Simulation summary

gaseous Au(CO), name: carbonylgold | ωB97M-V without VV10//ωB97X-D3(BJ) (remark: not checked against measurements) | mean static electronic polarizability volume α′: 9.01 Å3
H-terminated Si(100)-(2×1) (initially one H per dimer atom) with 0.8 H atoms per nm² replaced by Br, recoil ejection of Br from the surface, individual trajectory of bromine recoiling perpendicularly outward from the very top of the slab, initial kinetic energy 4.922 eV, 1 Br–Si bond to the surface, 0 K, 1.18 nm² cell | r2SCAN molecular dynamics | local magnetic moment in the atomic spheres of the Br at 16.19 fs: 0.00 μB | local magnetic moment in the atomic spheres of the Br at 33.79 fs: 0.00 μB | local magnetic moment in the atomic spheres of the Br at 53.59 fs: 0.00 μB | local magnetic moment in the atomic spheres of the Br at 77.79 fs: 0.00 μB | local magnetic moment in the atomic spheres of the Br at 110.79 fs: 0.41 μB